Simulation summary

| Formula | Symmetry | System | Method | Remark | Result |
|---|---|---|---|---|---|
| monoclinic O2Zr | P21/c | interstitial Mo, dopant-favourable growth limit, μ_Mo − μ_Mo(elemental) = 0 eV | r2SCAN with HSE06 band edges | a lower state may be missing; an unsure finite-size correction; not checked against measurements | formation energy with Fermi level at valence band top (charge +6) -9.28 eV; formation energy with Fermi level at valence band top (charge +5) -8.56 eV; formation energy with Fermi level at valence band top (charge +4) -6.91 eV; formation energy with Fermi level at valence band top (charge +3) -4.89 eV; formation energy with Fermi level in mid gap 2.92 eV |
| 2H-MoS2 | - | Ce-for-Mo substitution, under the most favourable growth conditions for the dopant, Δμ_Ce = -6.04 eV and Δμ_Mo = -2.77 eV relative to the elemental phases | r2SCAN+rVV10 with HSE06 band edges | a lower state may be missing; the defect may not keep this charge in a larger cell; not checked against measurements | formation energy with Fermi level at valence band top (charge +1) 4.84 eV |
| O3W | P21/c | interstitial Zn, dopant-favourable growth limit, μ_Zn − μ_Zn(elemental) = -1.3 eV | r2SCAN with HSE06 band edges + a hydrogenic model with r2SCAN's band mass | a lower state may be missing; not checked against measurements | formation energy with Fermi level at valence band top (charge +1) -1.71 eV; formation energy with Fermi level at valence band top (charge 0) 1.38 eV |
| zinc-blende GaSb | - | Na-for-Ga substitution, under the most favourable growth conditions for the dopant, Δμ_Na = -0.79 eV and Δμ_Ga = -0.34 eV relative to the elemental phases | r2SCAN+rVV10 with HSE06 band edges | an unsure finite-size correction; not checked against measurements | formation energy with Fermi level at valence band top (charge -2) 2.69 eV; formation energy with Fermi level in mid gap 1.81 eV |